r2SCAN run on Cs2 Pb1 S4 Zn2 (space group C2/m), under biaxial strain of +1.6% in the (001) plane, other dimensions fixed finished: onset of the high-absorption region (α ≥ 10/μm) = 3.294 eV, optical reflectivity at a wavelength of 589 nm = 18.91 %, refractive index n (λ = 589 nm) = 2.539, optical constant k at λ = 589 nm = 0.001, refractive index n (λ = 193 nm) = 1.760, optical constant k at λ = 193 nm = 1.176
GFN1-xTB (tight binding) run on TiVN2 (space group C2/m) finished: mean atomic volume = 8.3 Å³/atom
AM05 run on Cd1 Cu4 Zr1 (space group F-43m) (remark: doubtful: it includes the strain energy of another functional's geometry) finished: formation energy = -0.18 eV atom⁻¹
HSE06 run on Al1 Cr1 Pt2 (space group P4/mmm) finished: computed energy gap = 0.00 eV